DFT results

We ran LAK on r2SCAN geometries on a Ga atom (with a share of the trapped electrons; neighbours O at 1.89, 1.91 and 1.96 Å; nearest metal Ga at 2.50 Å; 1.57 Å from the defect) at an O vacancy (charge 0; the missing O was bonded to 3 Ga; nearest metals Ga at 1.6 Å, Ga at 1.6 Å, Ga at 2.9 Å, Zn at 3.7 Å and Ga at 3.7 Å) in amorphous GaZnO_x (Ga/Zn = 5/1) (remark: such values missed their lab check; a learned potential made the glass) and found that its nuclear quadrupole coupling constant C_Q of ⁷¹Ga is -29.7 MHz and its quadrupolar asymmetry is 0.34.
When a Ga atom (bonded to 4 O at 1.81 to 1.90 Å) in amorphous InGaO_x (In/Ga = 1/5) (quenched structure 4, no defects) is calculated with r2SCAN with semicore states (remark: such values missed their lab check; a learned potential made the glass), the nuclear quadrupole coupling constant C_Q of ⁷¹Ga is 17.9 MHz.
When a Ga atom (bonded to 4 O; 3.60 Å from the defect) at an O vacancy holding two H (charge +2; as one H on metal and a hydroxyl; the missing O was bonded to 2 Ga and 1 Zn; nearest metals Ga at 1.7 Å, Zn at 2.0 Å, Ga at 2.9 Å, Zn at 3.0 Å and Ga at 3.3 Å) in amorphous GaZnO_x (Ga/Zn = 1/5) is calculated with HSE06 on r2SCAN geometries (remark: such values missed their lab check; a learned potential made the glass), the nuclear quadrupole coupling constant C_Q of ⁷¹Ga is -11.0 MHz.
We ran r2SCAN meta-GGA on a Ga atom (bonded to 4 O; 2.53 Å from the defect) at an O vacancy holding two H (charge 0; as two H on metals; the missing O was bonded to 1 Ga and 3 Zn; nearest metals Zn at 1.9 Å, Zn at 2.0 Å, Zn at 2.5 Å, Ga at 3.2 Å and Zn at 3.3 Å) in amorphous In-Ga-Zn-O (In:Ga:Zn = 2:1:3) (remark: such values missed their lab check; a learned potential made the glass; the sign means little, as η is near 1) and found that its nuclear quadrupole coupling constant C_Q of ⁷¹Ga is 22.6 MHz and its quadrupolar asymmetry is 0.98.